Simulation summary

DFT (LDA) run on In6AlP7 (I-4m2, #119), +4.5% biaxial strain in the (001) plane, other dimensions held finished: hole mass (harmonic mean over directions) = 0.089 m_e, energy relative to the unstrained cell = 44.34 meV/atom, mean in-plane stress, positive in tension = 5.983 GPa
DFT (LDA) run on Zr2HfTiO8 (P1, #1) finished: hole mass (harmonic mean over directions) = 2.844 m_e
PBEsol+D3 run on orthorhombic silicon diselenide, +0.75% biaxial strain in the (001) plane (remark: doubtful: it relaxed to a cell whose proportions differ from the given one's by over 8%) finished: hole mass (harmonic mean over directions) = 1.045 m_e, energy relative to the unstrained cell = 0.361 meV/atom, mean in-plane stress, positive in tension = 0.295 GPa
DFT-r2SCAN run on Cu2InGaO4 (P-3m1, #164) (remark: doubtful) finished: hole mass (harmonic mean over directions) = 3.082 m_e